DFT results

Crystal  Case  Functional  Remark  Result
unsupported 8-cation-layer (110) slab cleaved from ferroelectric o-ZrO2 (Pca21)  polar axis [001], H2O-covered surfaces (1 H2O/37 Å² each)  one-shot HSE06 on r2SCAN+rVV10 orbitals and geometries  this method missed its lab check; sensitive to the arrangement of H; the k-mesh can miss a band edge  average bulk-referenced IP of the two surfaces 7.12 eV
free-standing (-111) slab of monoclinic (P21/c) HfO2 with 2 cation layers  uncapped, lattice free to relax in plane, pre-relaxation areas  HSE06 on r2SCAN+rVV10 geometries  not checked against measurements; the k-mesh can miss a band edge  energy from the valence band maximum to the vacuum level (average of both surfaces) 7.94 eV; electron affinity E_vac − EC (avg. of both sides) 2.07 eV; calculated electronic band gap (counting any surface states) 5.86 eV
free-standing α-Al2O3(01-12) slab (corundum, R-3c) with 5 cation layers  hkl relative to a 4.8 Å × 4.8 Å × 13.0 Å cell, unpassivated  r2SCAN+rVV10  not checked against measurements; the k-mesh can miss a band edge  IE (higher-E_vac face) 7.65 eV; IP (surface with the lower vacuum level) 5.79 eV; EA (higher-vacuum-level surface) 3.63 eV; electron affinity (E_vac − EC), lower-E_vac surface 1.77 eV; calculated electronic band gap (counting any surface states) 4.02 eV
unsupported 6-cation-layer (001) slab cleaved from ferroelectric o-Hf0.5Zr0.5O2 (Pca21)  polar c axis, layer-by-layer Hf/Zr ordering, coverage of 1 H2O on each face with 1 H⁺ relocated from the positive to the negative face, both per 26 Å²  one-shot HSE06 on r2SCAN+rVV10 orbitals and geometries  this method missed its lab check; sensitive to the arrangement of H; the k-mesh can miss a band edge  ionisation potential from the bulk valence band maximum at the positively polarised face 7.61 eV; ionisation energy from the bulk band edge (polarisation's negative face) 6.51 eV
anatase TiO2 (001) (bulk I41/amd, free-standing slab, 6 cation layers)  2×2 cell, with 1 × (3 O replaced by 2 N) on each face per 57 Å² cell  one-shot HSE06 on r2SCAN+rVV10 orbitals and geometries  this method missed its lab check; the k-mesh can miss a band edge  average bulk-referenced IP of the two surfaces 7.97 eV
a free-standing (100) film of 2 cation layers cut from body-centred tetragonal (P42/mnm) ZnO  indexed on a 5.5 × 5.5 × 3.3 Å cell, bare  r2SCAN+rVV10  the same calculation in HSE06 missed its lab check; the k-mesh can miss a band edge  average bulk-referenced IP of the two surfaces 5.77 eV